First-principles data

GaScAl2O6 (R3) / PBE (remark: doubtful: it includes the strain energy of another functional's geometry) / energy of mixing from GaAl3O6 and GaSc3O6 in the R3 structure 33.66 meV/atom